First-principles data

In10Al2AsPSb10 (P1) by MACE-MPA-0 (machine-learned potential) → modulus of rigidity (Hill average) 18.62 GPa, Young's modulus E in the Hill approximation 48.95 GPa, highest zone-center phonon frequency of the computed cell 288.4 cm⁻¹, excess enthalpy over a mechanical mixture of Cm In5AlPSb5 and Cm In5AlAsSb5 -0.456 meV/atom, polycrystalline Poisson's ratio ν (Hill average) 0.315, theoretical Vickers hardness (Hv, empirical model) 2.812 GPa
MnFe6 (C2/m) by SevenNet-l3i5 (machine-learned potential) → modulus of rigidity (Hill average) 95.47 GPa, Young's modulus E in the Hill approximation 259.2 GPa, polycrystalline Poisson's ratio ν (Hill average) 0.357, longitudinal acoustic velocity (polycrystalline average) 7.086 km s⁻¹, polycrystalline shear wave velocity 3.338 km s⁻¹, Debye temperature (elastic) 506.1 K
GaAlInH9 (P3m1) by PET-MAD-S 1.6 (machine-learned potential) → modulus of rigidity (Hill average) 35.87 GPa, Young's modulus E in the Hill approximation 88.67 GPa, highest zone-center phonon frequency of the computed cell 1978 cm⁻¹
TiSn2Si3O12 (P2) by rigid-ion Morse (force field) → modulus of rigidity (Hill average) 14.34 GPa, Young's modulus E in the Hill approximation 31.38 GPa, highest zone-center phonon frequency of the computed cell 1011 cm⁻¹, excess enthalpy over a mechanical mixture of P2 TiSiO4 and P2 SnSiO4 1.288 meV/atom, polycrystalline Poisson's ratio ν (Hill average) 0.094, longitudinal acoustic velocity (polycrystalline average) 3.171 km s⁻¹